Calculated properties

Q: What does transition-state theory on rev-vdW-DF2//r2SCAN+rVV10 give for the reaction Hacac → acac* + H* (by O-H scission; Hacac = acetylacetone (enol)) on hydroxylated monoclinic ZrO2(-111), with 4.5 bridging OH per nm² (1.33 nm² cell, gas at 10 Pa) (remark: this method missed its lab check on sticking probabilities; a lower path may exist; the product can fall back, so it assumes a further step that takes 1 s)?
A: The log10 of net reaction events per site per second at 150 °C, disregarding competing reactions is 1.0, the log10 of net reaction events per site per second at 250 °C, disregarding competing reactions is -2.0, the log10 of net reaction events per site per second at 350 °C, disregarding competing reactions is -3.9 and the log10 of net reaction events per site per second at 450 °C, disregarding competing reactions is -5.3.

Q: What does transition-state theory on rev-vdW-DF2//r2SCAN+rVV10 give for the reaction O-H* + hexyne → O-(hexyne·H)* (hexyne = 3-hexyne) on β-Si3N4(0001) with 6.0 OH and 6.0 NH per nm² (1.50 nm² cell, gas at 10 Pa) (remark: this method missed its lab check on sticking probabilities; the slab has a lower form)?
A: The log10 of net reaction events per site per second at 150 °C, disregarding competing reactions is -13.1, the log10 of net reaction events per site per second at 250 °C, disregarding competing reactions is -10.6, the log10 of net reaction events per site per second at 350 °C, disregarding competing reactions is -8.9 and the log10 of net reaction events per site per second at 450 °C, disregarding competing reactions is -7.7.

Q: What does transition-state theory on r2SCAN+rVV10 give for the reaction O-H* + MoCl5 → O-MoCl4* + HCl at a full inhibitor layer of butanethiol (bound by BuSH + OH* → C4H9S* + H2O; 4.1 per nm²), less one molecule per cell, on amorphous MoO3 surface bearing 4.1 OH groups per square nanometer, a model of the native oxide on Mo metal (supercell area 1.46 nm², p_gas = 10 Pa) (remark: not checked against measurements; from a constrained structure, not a true saddle; one patch of a glass that a learned potential made; the products lie above the transition state; with estimated vibrations)?
A: The log10 of net reaction events per site per second at 250 °C, disregarding competing reactions is 3.2, the log10 of net reaction events per site per second at 400 °C, disregarding competing reactions is 2.4 and the log10 of net reaction events per site per second at 550 °C, disregarding competing reactions is 1.9.

Q: What does transition-state theory on rev-vdW-DF2//r2SCAN+rVV10 give for the reaction O-H* + HfI4 → O-HfI3* + HI at a full inhibitor layer of acetic acid (bound by AcOH + OH* → C2H3O2* + H2O; 3.4 per nm²), less one molecule per cell, on amorphous SiO2 with 4.1 OH per nm² (1.45 nm² cell, gas at 10 Pa) (remark: not checked against measurements; an unconfirmed saddle; one patch of a glass that a learned potential made; the separated products may be too high; the slab has a lower form; with estimated vibrations)?
A: The log10 of net reaction events per site per second at 150 °C, disregarding competing reactions is 4.0, the log10 of net reaction events per site per second at 250 °C, disregarding competing reactions is 3.9 and the log10 of net reaction events per site per second at 350 °C, disregarding competing reactions is 3.7.

Q: What does transition-state theory on r2SCAN+rVV10 give for the reaction MoCl5 → MoCl4* + Cl* at a full inhibitor layer of aniline (bound by aniline + OH* → C6H6N* + H2O; 2.7 per nm²) on amorphous TiO2 with 4.1 OH per nm² (1.46 nm² cell, gas at 10 Pa) (remark: not checked against measurements; its electronic state is in doubt; one patch of a glass that a learned potential made; the product can fall back, so it assumes a further step that takes 1 s; with estimated vibrations)?
A: The log10 of net reaction events per site per second at 250 °C, disregarding competing reactions is 3.8, the log10 of net reaction events per site per second at 400 °C, disregarding competing reactions is 0.4 and the log10 of net reaction events per site per second at 550 °C, disregarding competing reactions is -2.2.

Task: estimate the transition-state theory on ωB97M-V//r2SCAN+rVV10 result for the reaction [C2H2N3]* + Mo(CO)6 → [C2H2N3]Mo(CO)5* + CO at a full inhibitor layer of 1,2,4-triazole (bound by triazole + OH* → C2H2N3* + H2O; 2.7 per nm²), less one molecule per cell, on OH-terminated amorphous Al2O3 (7.2 OH nm⁻²) (supercell area 1.11 nm², p_gas = 10 Pa) (remark: not checked against measurements; an unconfirmed saddle; one patch of a glass that a learned potential made; the separated products may be too high; the slab has a lower form; with estimated vibrations).
Answer: log10 of net reaction events per site per second at 150 °C, disregarding competing reactions -9.8, log10 of net reaction events per site per second at 250 °C, disregarding competing reactions -7.9 and log10 of net reaction events per site per second at 350 °C, disregarding competing reactions -6.5

Q: What does transition-state theory on ωB97M-V//r2SCAN+rVV10 give for the reaction HfCl4 → HfCl3* + Cl* at a full inhibitor layer of trimethoxy(propyl)silane (bound by Si(nPr)(OMe)3 + H* → SiC5H13O2* + CH4O; 2.5 per nm²) on OH-terminated amorphous HfO2 (6.7 OH nm⁻²) (supercell area 1.19 nm², p_gas = 10 Pa) (remark: not checked against measurements; from a constrained structure, not a true saddle; in the adsorbed product the ligand only bridges to the surface; one patch of a glass that a learned potential made; the product can fall back, so it assumes a further step that takes 1 s; the top may be a constrained point on the way into the layer; with estimated vibrations)?
A: The log10 of net reaction events per site per second at 150 °C, disregarding competing reactions is 3.4, the log10 of net reaction events per site per second at 250 °C, disregarding competing reactions is 1.3 and the log10 of net reaction events per site per second at 350 °C, disregarding competing reactions is -1.1.

Task: estimate the transition-state theory on optB88-vdW//r2SCAN+rVV10 result for the reaction Ru(tmm)(CO)3 → Ru(tmm)(CO)2* + CO (Ru(tmm)(CO)3 = tricarbonyl(trimethylenemethane)ruthenium) on AlN(0001) with three NH2 and one NH3 per four surface Al atoms (supercell area 1.00 nm², p_gas = 10 Pa) (remark: r2SCAN+rVV10 missed its lab check on sticking probabilities; the polar slab has an unscreened field; the saddle may be that of another motion).
Answer: log10 of net reaction events per site per second at 150 °C, disregarding competing reactions -12.6, log10 of net reaction events per site per second at 250 °C, disregarding competing reactions -10.2, log10 of net reaction events per site per second at 350 °C, disregarding competing reactions -8.5 and log10 of net reaction events per site per second at 450 °C, disregarding competing reactions -7.2

Q: What does transition-state theory on rev-vdW-DF2//r2SCAN+rVV10 give for the reaction AlEt3 → AlEt2* + Et* (AlEt3 = triethylaluminium) at a full inhibitor layer of (dimethylamino)trimethylsilane (bound by SiMe3(NMe2) → SiC5H14N* + ½ H2; 2.0 per nm²) on bare W(110) (1.48 nm² cell, gas at 10 Pa) (remark: not checked against measurements; from a constrained structure, not a true saddle; the product can fall back, so it assumes a further step that takes 1 s; the top may be a constrained point on the way into the layer; with estimated vibrations)?
A: The log10 of net reaction events per site per second at 150 °C, disregarding competing reactions is -4.4, the log10 of net reaction events per site per second at 250 °C, disregarding competing reactions is -5.2 and the log10 of net reaction events per site per second at 350 °C, disregarding competing reactions is -6.8.

Task: estimate the transition-state theory on rev-vdW-DF2//r2SCAN+rVV10 result for the reaction [C2H5S]* + Ru(tmm)(CO)3 → [C2H5S]Ru(tmm)(CO)2* + CO (Ru(tmm)(CO)3 = tricarbonyl(trimethylenemethane)ruthenium) at a full inhibitor layer of ethanethiol (bound by EtSH → C2H5S* + ½ H2; 6.1 per nm²), less one molecule per cell, on bare Cu(111) (1.48 nm² cell, gas at 10 Pa) (remark: not checked against measurements; from a constrained structure, not a true saddle; with estimated vibrations).
Answer: log10 of net reaction events per site per second at 150 °C, disregarding competing reactions -20.9, log10 of net reaction events per site per second at 250 °C, disregarding competing reactions -17.0 and log10 of net reaction events per site per second at 350 °C, disregarding competing reactions -14.4

Q: What does transition-state theory on r2SCAN+rVV10 give for the reaction Hf(OtBu)4 → Hf(OtBu)3* + OtBu* (Hf(OtBu)4 = tetrakis(tert-butoxo)hafnium) at a full inhibitor layer of acetic acid (bound by AcOH → C2H3O2* + ½ H2; 7.6 per nm²) on bare Ru(0001) slab (supercell area 1.57 nm², p_gas = 10 Pa) (remark: not checked against measurements; a surface atom is drawn up, over an unknown barrier; from a constrained structure, not a true saddle; the final products' energy is unknown; the inhibitors move aside, over an unknown barrier; with estimated vibrations)?
A: The log10 of net reaction events per site per second at 150 °C, disregarding competing reactions is -83.7, the log10 of net reaction events per site per second at 250 °C, disregarding competing reactions is -68.7 and the log10 of net reaction events per site per second at 350 °C, disregarding competing reactions is -58.5.

Task: estimate the transition-state theory on optB88-vdW//r2SCAN+rVV10 result for the reaction Ge-H* + BuSH → Ge-SBu* + H2 (BuSH = butanethiol) on H-covered Si0.5Ge0.5(100)-(2×1) in which both atoms of every dimer carry one H each (supercell area 1.22 nm², p_gas = 10 Pa) (remark: r2SCAN+rVV10 missed its lab check on sticking probabilities; one random arrangement of the alloy; with estimated vibrations).
Answer: log10 of net reaction events per site per second at 150 °C, disregarding competing reactions -13.4, log10 of net reaction events per site per second at 250 °C, disregarding competing reactions -11.0, log10 of net reaction events per site per second at 350 °C, disregarding competing reactions -9.4 and log10 of net reaction events per site per second at 450 °C, disregarding competing reactions -8.2